DFT results

Compound	Space group	Method	Remark	Highest phonon wavenumber at q = 0 (without LO–TO splitting) [cm⁻¹]
tetragonal FePt₂Ag	P4/mmm	DFT (PBEsol)	without LO-TO splitting	261
Co2Ti3O8	C2/m	SevenNet-l3i5 (machine-learned potential)	without LO-TO splitting	655